- intermetallic Pd$_2$Al [Pnma, orthorhombic], (1 0 0) surface, 8.1-Å-thick slab: DFT-PBEsol average DOS within approximately ±0.2 eV of the Fermi level 0.443 states/eV per atom
- zirconium tantalum niobium nitride ZrTa$_2$NbN$_4$ [P4mm, tetragonal], (1 1 0) surface, 8.8-Å-thick slab: r2SCAN+D3(BJ)-ATM+SOC average DOS within approximately ±0.2 eV of the Fermi level 0.354 states/eV per atom
- CaBe2Ge2-type Co$_2$ThP$_2$: DFT-HSE06 average DOS within approximately ±0.2 eV of the Fermi level 0.213 states/eV per atom, electron spin polarization in an energy window around E$_F$ 16.25 %, maximum spin magnetic moment on a single atom 1.131 μ_B
- intermetallic Ir$_3$Rh, film, in (0001) orientation,, around 11 angstroms thick, outermost iridium swapped out for copper: DFT (LDA) average DOS within approximately ±0.2 eV of the Fermi level 1.140 states/eV per atom
- intermetallic RhNi$_3$ [Pm-3m, cubic]: DFT-HSE06 average DOS within approximately ±0.2 eV of the Fermi level 0.430 states/eV per atom, electron spin polarization in an energy window around E$_F$ -60.28 %, maximum spin magnetic moment on a single atom 1.117 μ_B
- intermetallic BaY$_2$Ag$_3$ [P4/mmm, tetragonal], (1 1 0) surface, 10.5-Å-thick slab: DFT-PBEsol average DOS within approximately ±0.2 eV of the Fermi level 0.853 states/eV per atom
- intermetallic Hf$_5$MoRu$_4$ [P4/mmm, tetragonal], (1 0 1) surface, 6.3-Å-thick slab: DFT-r2SCAN average DOS within approximately ±0.2 eV of the Fermi level 0.624 states/eV per atom
- vanadium tungsten molybdenum silicide VWMo$_2$Si$_8$ [Cmm2, orthorhombic], (0 1 0) surface, 11.7-Å-thick slab: DFT-HSE06 average DOS within approximately ±0.2 eV of the Fermi level 0.362 states/eV per atom